Computed values

Crystal	Case	Theory	Remark	Result
H-terminated Si(100)-(2×1) (one H per dimer atom)	Cl atom (bonded to Zr; one of 4 alike) of intact adsorbed ZrCl4, θ = 0.85 nm⁻²	r2SCAN+rVV10	-	r(Cl-Zr) 2.34 Å; height z (z = 0 at the top heavy atom of the adsorbate-free surface) 4.0 Å
wurtzite GaN with In on 41.7% of the cation sites	stress-free, one quasi-random Ga28In20N48 cell, single domain	LDA	not checked against measurements	piezoelectric tensor component e33 1.01 C/m2; piezoelectric tensor component e31 -0.54 C/m2; piezoelectric tensor component e15 -0.38 C/m2; piezoelectric stress constant e31,f of a clamped thin film -0.86 C/m2
amorphous SiO2 with 4.1 OH/nm²	reaction O-H* + HfCp(NMe2)3 → O-Hf(C5H5)(NMe2)2* + HNMe2 (HfCp(NMe2)3 = (cyclopentadienyl)tris(dimethylamido)hafnium) at a full inhibitor layer of butyltrihydroxysilane (bound by Si(nBu)(OH)3 + H* → SiC4H11O2* + H2O; 2.8 per nm²), 1.45 nm² surface unit cell	HSE06-D3(BJ)//r2SCAN+rVV10	not checked against measurements; one patch of a glass that a learned potential made; the slab has a lower form	reaction energy from the separated reactants to the adsorbed products 0.23 eV
reaction of the SiO2 model cluster SiF3-OSi(OH)3 with OH⁻ and N(CH3)4⁺ in water that breaks the Si–O bond	associative alternative to the most favorable pathway found, 1 M etchant as a preformed complex, 3 added explicit waters	LC-ωPBE-D3(BJ)/SMD//B3LYP-D4	this method missed its lab check	Gibbs free energy barrier at 25 °C (largest rise from the reactants or any preceding minimum) 67.2 kJ/mol